Simulation summary

DFT (r2SCAN) gives N diffusion along the Σ11 (113)[1-10] symmetric tilt grain boundary in bcc Mo (remark: this method missed its lab check) a migration barrier of the interstitial N (along [1-10]) of 1.31 eV and a migration barrier of the interstitial N (along [33-2]) of 3.35 eV.